Calculated properties

Mn1 S3 Se3 Sn2 (Cm, No. 8) (biaxial ε$_∥$ = +1%, (001) plane) was studied in r2SCAN+rVV10, where its lattice constant a equals 13.75 Å, its lattice constant b equals 3.702 Å, its lattice constant c equals 8.714 Å, its density equals 4.875 g/cm³, its mean distance to the nearest neighbour equals 2.524 Å and its shortest distance from Se to its first shell of neighbours equals 2.518 Å. Within DFT (r2SCAN), Hg5 Mg1 Se6 (R32, No. 155) is found to have a lattice constant a of 7.808 Å, a lattice constant c of 19.75 Å, a density of 7.171 g/cm³ and a mean distance to the nearest neighbour of 2.620 Å. Ag1 Cu1 N4 P2 (I$\bar{4}$, No. 82) was studied in DFT (r2SCAN), where its lattice constant a equals 4.680 Å, its lattice constant c equals 7.546 Å, its density equals 5.816 g/cm³ and its mean distance to the nearest neighbour equals 1.794 Å. Within DFT (r2SCAN), Ir1 Mo1 O6 Ru1 (P3m1, No. 156) is found to have a lattice constant a of 3.488 Å, a lattice constant c of 8.326 Å, a density of 9.187 g/cm³ and a mean distance to the nearest neighbour of 2.082 Å. Se1 V3 (I$\bar{4}$2m, No. 121) (uniaxial strain ε = +4.5% along [001]) was studied in DFT (r2SCAN), where its lattice constant a equals 9.455 Å, its lattice constant c equals 4.950 Å, its density equals 6.959 g/cm³, its mean distance to the nearest neighbour equals 2.424 Å, its shortest distance from Se to its first shell of neighbours equals 2.461 Å and its longest distance from Se to its first shell of neighbours equals 2.537 Å. Ge7 Si2 Sn3 (Cm, No. 8) (biaxial ε$_∥$ = -1%, (010) plane) was studied in DFT (r2SCAN), where its lattice constant a equals 15.28 Å, its lattice constant b equals 4.127 Å, its lattice constant c equals 9.785 Å, its density equals 5.154 g/cm³, its mean distance to the nearest neighbour equals 2.473 Å and its shortest distance from Ge to its first shell of neighbours equals 2.384 Å. Within DFT (r2SCAN), Co1 Ge1 Hf1 (Pnma, No. 62) (uniaxial strain ε = +1.5% along [010]) is found to have a lattice constant a of 6.425 Å, a lattice constant b of 3.946 Å, a lattice constant c of 7.080 Å, a density of 11.47 g/cm³, a mean distance to the nearest neighbour of 2.499 Å and a shortest distance from Hf to its first shell of neighbours of 2.725 Å. Within DFT (PBEsol), S1 Se3 Sn5 Te1 (R3m, No. 160) (pressure: 2 GPa) is found to have a lattice constant a of 4.184 Å, a lattice constant c of 50.95 Å, a density of 6.386 g/cm³, a mean distance to the nearest neighbour of 2.930 Å, a shortest distance from Se to its first shell of neighbours of 2.939 Å and a longest distance from Se to its first shell of neighbours of 2.949 Å.